clean (110) facet of W, reaction Hf(NMe2)4 → C8H23HfN4* + H* (by C-H scission; Hf(NMe2)4 = tetrakis(dimethylamido)hafnium) at a full inhibitor layer of 1,2-ethanedithiol (bound by ethanedithiol → C2H4* + 2 S* + H2; 2.0 per nm²), 1.48 nm² cell by r2SCAN+rVV10 (remark: the inhibitors move aside, over an unknown barrier) => TS bond length of the reacting C–H pair 1.88 Å, TS bond length of the reacting H–W pair 1.78 Å, TS bond length of the reacting C–W pair 3.42 Å
clean (0001) facet of Ru, reaction HfCp(NMe2)3 → C11H22HfN3* + H* (by C-H scission; HfCp(NMe2)3 = (cyclopentadienyl)tris(dimethylamido)hafnium) at a full inhibitor layer of CF3COOH (bound by CF3COOH → C2O2F3* + ½ H2; 6.3 per nm²), less one molecule per cell,, 1.57 nm² cell by r2SCAN+rVV10 => TS bond length of the reacting C–H pair 1.55 Å, TS bond length of the reacting H–Ru pair 3.15 Å, TS bond length of the reacting C–Ru pair 3.26 Å
clean (111) facet of Cu, reaction Ru(EtCp)2 → C14H17Ru* + H* (by C-H scission; Ru(EtCp)2 = bis(ethylcyclopentadienyl)ruthenium) at a full inhibitor layer of 2,2,6,6-tetramethyl-3,5-heptanedione (enol) (bound by Hthd → C11H19O2* + ½ H2; 1.3 per nm²), 1.48 nm² cell by r2SCAN+rVV10 (remark: the inhibitors move aside, over an unknown barrier) => TS bond length of the reacting C–H pair 1.74 Å, TS bond length of the reacting H–Cu pair 1.63 Å, TS bond length of the reacting C–Cu pair 2.14 Å